First-principles data

compound & space group & case & theory & remark & result \\
\hline
clean Mo(110) surface & - & C atom (in C6H5S; bonded to 2 C and S, and to Mo of the surface) of reacted PhSH (split into C6H5S (on Mo) and H (on Mo)), adsorbed at an areal density of 0.89/nm² & r2SCAN+rVV10 & other products may be lower & C-C bond length (min) 1.44 Å; upper end of the C–C bond-length range 1.45 Å; internuclear distance of the carbon-sulfur bond 1.82 Å; C–Mo bond length to the surface 2.15 Å; Δz above the uppermost heavy atom of the adsorbate-free surface 2.2 Å \\
TiO2 (rutile) & - & (101) epilayer at 50% of the pseudomorphic strain on RhO2, SG P21/c & r2SCAN+rVV10 & not checked against measurements & deformation energy vs. the unstressed lattice 3.7 meV per formula unit; ½(σ_11 + σ_22) in the film plane (positive when tensile) -2.6 GPa; in-plane strain imposed via the basal lattice parameter (positive = tensile) -1.22 %; in-plane strain imposed via lattice parameter c (positive = tensile) 2.28 % \\
reaction Ru(EtCp)(dmpd)* → Ru(CH3C(CH)CHC(CH2)CH3)(EtCp)* + H* on Ru(0001) precovered with 5.0 O per nm² & - & 1.59 nm² cell, dmpd: 2,4-dimethylpentadienyl & RPBE//rev-vdW-DF2 & any barrier to entering the layer is left out & transition-state energy referenced to the vapour-phase reactant 1.79 eV \\
bare TiN(100) & - & reaction Mo(cht)(CO)3 → C10H7MoO3* + H* (by C-H scission, on the surface's metal atoms; Mo(cht)(CO)3 = tricarbonyl(cycloheptatriene)molybdenum) at a full inhibitor layer of acetic acid (bound by AcOH → C2H3O2* + ½ H2; 5.6 per nm²), less one molecule per cell,, 1.78 nm² cell, gas at 10 Pa & transition-state theory on r2SCAN+rVV10 & not checked against measurements; with estimated vibrations & activation energy for reaction out of the adsorbed state from the Arrhenius equation at 250 °C 2.32 eV; log10 of the prefactor of the reaction from the adsorbed state in s⁻¹ at 250 °C 13.1; log10 k_fwd (k_fwd in s⁻¹, adsorbed reactant) at 250 °C -9.2; log10 of the rate constant of the reverse reaction in s⁻¹ at 250 °C 11.5; log10 of the reaction probability at 250 °C -18.1 \\
β-Si3N4(0001) with 6.0 OH and 6.0 NH per nm² & - & etch step (*N)2(*NH)Si(OH) + H2O(g) → (*N)2Si(OH)2···*NH2 (H2O adding across the Si-N back bond (to *NH), with a neighbouring group of the surface as the proton's relay), 1.50 nm² cell & HSE06-D3(BJ)//r2SCAN+rVV10 with a CCSD(T) cluster correction & not checked against measurements; the surface is metastable, as it has a lower form & ΔE_ads prior to reaction (< 0 when bound) -0.55 eV; reaction energy ΔE_r (product relative to isolated reactants) 1.03 eV \\
a-In–Ga–Zn–O with cation ratio In:Ga:Zn = 3:1:1 & - & O atom (bonded to 2 In and 1 Zn at 1.94 to 2.18 Å), pristine structure from quench run 2 & r2SCAN with semicore states & such values missed their lab check; a learned potential made the glass & oxygen-17 quadrupolar coupling C_Q 4.71 MHz \\
HfZrO4 & Pc & F on O's site next to a vacancy of O, polar orthorhombic phase, Hf and Zr in alternate (001) planes, charge 0, spin 1/2, on the O site with 2 Hf and 1 Zr at a mean 2.11 Å and the O site with 2 Hf and 2 Zr at a mean 2.19 Å, about C1 symmetry, nucleus: Zr with 6 O at 2.05 to 2.27 Å, 3.53 Å from the atom with the most spin & PBEsol on HSE06 geometries & - & Voronoi spin population of the atom 0.092 electrons \\
hexafluorobutadiene adsorbed on dried amorphous SiO2, with strained, exposed Si and 1.4 free OH per nm² & - & coverage 0.69 per nm², reacted: 1 of its C on 1 O, 1 of its C on 1 Si, inserted into a surface bond, and in the surface 1 Si-O bond opened & ωB97M-V//r2SCAN+rVV10 & the same calculation in r2SCAN+rVV10 missed its lab check; one small patch, and a learned potential made the glass; the surface is metastable, as it has a lower form; other products may be lower & energy of reactive adsorption from the gas phase, negative for exothermic adsorption -2.10 eV \\